DFT results

crystal	symmetry	system	theory	result
orthorhombic Hf<sub>3</sub>SiO<sub>8</sub>(100) surface	Cmmm	9.9 Å film	PBE0@PBE	calculated VBM–CBM gap 4.5 eV
orthorhombic Ti-Ni-Al compound TiNiAl<sub>4</sub>(010) surface	Amm2	7.8 Å film	PBEsol	work function Φ 4.3 eV